Calculated properties

Bi₂Ga₂Ni₄Ti₃Hf (space group C2) was studied in DFT (r2SCAN), where its ΔE_f equals -0.48 eV/atom.
Within SCAN, GaBiO4 (space group Cmmm) (remark: doubtful: it includes the strain energy of another functional's geometry) is found to have a ΔE_f of -1.31 eV/atom.
Within OFR2, Ni₂CoV₃ (space group P4/mmm) (remark: doubtful: it includes the strain energy of another functional's geometry) is found to have a ΔE_f of -0.18 eV/atom.
Within hybrid DFT (HSE06), Ni₃Hf₄P₈ (space group P4̄m2) is found to have a ΔE_f of -0.99 eV/atom.
Within DFT (r2SCAN), ordered Li₃As₀.₅Sb₀.₅ (space group P6̄m2) is found to have a ΔE_f of -0.79 eV/atom.
Within hybrid DFT (HSE06), an isolated sheet of PbGe₂Br₆ (space group C2/m) (1L) (remark: doubtful: it includes the strain energy of another functional's geometry) is found to have a ΔE_f of -0.74 eV/atom.
CrCdTlCl₆ (space group P312) was studied in hybrid DFT (HSE06), where its ΔE_f equals -1.31 eV/atom.
RbSe₃ (space group P1̄) was studied in DFT (r2SCAN), where its ΔE_f equals -0.62 eV/atom.
ZrCoGa2 (space group Cmcm) was studied in MACE-MPA-0 (machine-learned potential), where its ΔE_f equals -0.55 eV/atom.
Within PET-MAD-S 1.6 (machine-learned potential), VZnCd2Ga3 (space group C2/m) is found to have a ΔE_f of 0.01 eV/atom.
ZrSrSe₃ (space group Pnma) was studied in SevenNet-l3i5 (machine-learned potential), where its ΔE_f equals -1.61 eV/atom.
Ga₂Fe₄Mn₂C (space group P4/mmm) was studied in DFT (r2SCAN), where its ΔE_f equals -0.11 eV/atom.